We ran DFT-r2SCAN on Ba2CuPd3Zn4 (C222) and found that its density of states within about 0.2 eV of the Fermi level is 0.441 states/eV per atom.
When Ni2PdSn4 (R-3m) is calculated with PET-OMat-S (machine-learned potential), the elastic constant C44 is 50.47 GPa, the Poisson's ratio (Hill average) is 0.326, the longitudinal speed of sound in a polycrystal is 4.167 km/s, the transverse speed of sound in a polycrystal is 2.118 km/s and the elastic Debye temperature is 261.9 K.